Calculated properties

TiCoCu2 (space group #47) | RPBE | net magnetization: 0.1 μ_B/atom
TiTaRe2 (space group #47) | PBEsol | density of states within about 0.2 eV of the Fermi energy: 0.496 states/eV per atom | mean Fermi velocity ⟨vF⟩: 6.123 10⁵ m/s
Cr (space group #229) | PBE | density of states within about 0.2 eV of the Fermi energy: 0.715 states/eV per atom | mean Fermi velocity ⟨vF⟩: 5.158 10⁵ m/s
HfSiN (space group #65) | PBE | crystallographic density Dx: 8.775 g/cm^3 | average nearest-neighbor distance: 2.119 Å | length of lattice vector a: 7.304 Å | cell parameter along the b axis: 7.381 Å | unit-cell edge length c: 3.097 Å | mean Si-site bond distance (CN = 3): 2.151 Å
FeCoPtNi (space group #47), under biaxial strain of +1.6% in the (010) plane, other dimensions fixed | LDA | density of states within about 0.2 eV of the Fermi energy: 0.805 states/eV per atom | mean Fermi velocity ⟨vF⟩: 3.416 10⁵ m/s | near-EF spin polarization: -42.11 % | largest single-site spin moment (m_max): 2.781 μ_B
spinel CuV2S4 | vdW-DF-cx | net magnetization: 0.4 μ_B/atom
ordered Sn0.2Si0.3Ge0.5 (space group #119), (100)-plane biaxial strain: -1.5% | PBEsol | volume: 23 Å³/atom
RbYF4 (space group #166) | PET-MAD-S 1.6+D3(BJ) (machine-learned potential) | E_f: -4.0 eV atom⁻¹
MnNbC2 (space group #38) | PBEsol | E_f: 0.4 eV atom⁻¹
BiVSe4 (space group #187) | PBE+D3(BJ) | length of lattice vector a: 3.502 Å | unit-cell edge length c: 12.99 Å | crystallographic density Dx: 6.934 g/cm^3 | average nearest-neighbor distance: 2.714 Å
RuNbS4, freestanding sheet | rSCAN | density of states within about 0.2 eV of the Fermi energy: 0.288 states/eV per atom
CaNdCoO4 (space group Cmcm) | PBE+U | E_f: -2.8 eV atom⁻¹